According to optB88-vdW//rev-vdW-DF2, CH₃C(CH₂)(O)C(CH)CH₂* + O* → CH₃C(CH)(O)C(CH)CH₂* + OH* on Ru(10-11) (remark: not checked against measurements) has a reaction energy with each species adsorbed separately of 0.66 eV.
According to optB88-vdW on rev-vdW-DF2 geometries, an ordered monolayer of the alcohol C8H18O (R-OH → RO* + H*, R = octyl, H* on a surface anion) on pristine α-Al₂O₃(0001) (remark: not checked against measurements; a small difference, which magnifies errors; at one density or more, protons moved, so the layer isn't quite the equation's product; at one density or more, a surface atom has sunk, which raises the work function, and another form may be as low) has a differential reaction energy per molecule from 2.56 to 3.41 molecules/nm² (negative = favorable) of -2.6 eV and a differential reaction energy per molecule from 3.41 to 5.11 molecules/nm² (negative = favorable) of -2.6 eV.
According to scalar-relativistic r²SCAN, a neutral Sn atom interacting with a neutral Ta atom in vacuum (unrestricted formalism, lowest electronic state obtained) has an expectation value of the total spin-squared operator S² at r = 1.5 Å of 3.79, an expectation value of the total spin-squared operator S² at r = 1.6 Å of 3.80, an expectation value of the total spin-squared operator S² at r = 1.8 Å of 1.40, an expectation value of the total spin-squared operator S² at r = 2 Å of 1.44, an expectation value of the total spin-squared operator S² at r = 2.2 Å of 1.39 and an expectation value of the total spin-squared operator S² at r = 2.4 Å of 3.83.
At the DFT-HSE06 level, interstitial Ti in bixbyite In2O3 in Ia-3 (remark: this charge state isn't settled) shows a nearest-neighbour distance dNN of Ti (neighbour: O), charge +4 of 1.86 Å and a nearest-neighbour distance dNN of Ti (neighbour: O), charge +3 of 1.95 Å.
According to DLPNO-CCSD(T)/CBS//B3LYP-D4 plus ωB97M-V/SMD solvation, the aqueous reaction NH2OH + Si(OH)2(OSiH3)2 → Si(OH)2(ONH2)(OSiH3) + SiH3(OH) (undissociated molecules at 1 mol/L in pure water, no explicit solvent) (remark: checked against only a few measurements) has a Gibbs free energy of reaction at 25 °C of 20.8 kJ/mol.
According to one-shot HSE06 on r²SCAN+rVV10 orbitals and geometries, a free-standing (011) film of 8 cation layers cut from polar orthorhombic (Pca21) ZrO2 (polar axis c, with 3 × (O added as a peroxide) on each face per 38 Å² cell) (remark: this method missed its lab check; the k-mesh can miss a band edge) has an ionisation potential from the bulk valence band maximum at the positively polarised face of 8.70 eV and an ionisation energy from the bulk band edge (polarisation's negative face) of 9.52 eV.
According to a collision-limit estimate on PBE0-D3(BJ), the gas-phase reaction BiH2Br → BiH2 + Br (remark: not checked against measurements) has a log10 of the upper limit to the high-pressure-limit rate constant (s⁻¹) at 200 °C of -12.0, a log10 of the upper limit to the high-pressure-limit rate constant (s⁻¹) at 300 °C of -7.2 and a log10 of the upper limit to the high-pressure-limit rate constant (s⁻¹) at 400 °C of -3.8.
According to transition-state theory on optB88-vdW//r²SCAN+rVV10, the reaction C4H10O3P* + H2 → BuPO3H2 + H* at a full inhibitor layer of butylphosphonic acid (bound by BuPO3H2 + OH* → PC4H10O3* + H2O; 0.7 per nm²) on SiOCH model surface of methylated a-SiO₂ (2.8 Si-CH₃/nm², 1.4 OH/nm²) (cell footprint 1.45 nm², gas pressure set to 10 Pa) (remark: r2SCAN+rVV10 missed its lab check on layers' densities and losses; one patch of a glass that a learned potential made; the slab may have a lower form) has a lg(r_net / s⁻¹) per site, competing pathways excluded, T = 150 °C of -18.2, a lg(r_net / s⁻¹) per site, competing pathways excluded, T = 250 °C of -14.3, a lg(r_net / s⁻¹) per site, competing pathways excluded, T = 350 °C of -11.7 and a lg(r_net / s⁻¹) per site, competing pathways excluded, T = 450 °C of -9.8.